DFT results

Crystal & System & Theory & Remark & Result \\
\hline
low-density non-crystalline InGaZnO$_4$ (mass density 5.24 g/cm³) & Ga atom (bonded to 4 O; 3.74 Å from the defect) at interstitial H (charge +1; as a hydroxyl; nearest metals In at 2.6 Å, In at 2.6 Å, In at 2.9 Å, Ga at 3.1 Å and In at 3.1 Å) & HSE06 on r2SCAN geometries & such values missed their lab check; a learned potential made the glass & C_Q (e²qQ/h) of ⁷¹Ga -19.5 MHz \\
OH-terminated α-cristobalite SiO$_2$(101) with 4.9 single Si-OH groups per nm² & loss peak (mostly the O-H stretch of OH bonded to Hf; the higher in wavenumber of 2 such) in the infrared difference spectrum (after less before, reacting groups only, field normal to the surface, 20 cm-1 line width) of the step Hf-O-H* + HfCl4 → Hf-O-HfCl3* + HCl (earlier: HfCl4 binds at O-H and loses Cl as HCl, then H2O replaces the grafted group's Cl with OH, releasing HCl (three times)), 1.6 nm² surface cell & r2SCAN+rVV10 & not checked against measurements; the product may have lower forms & equivalent single-line IR intensity of the bleach (peak-height basis, per cell) 100 km/mol \\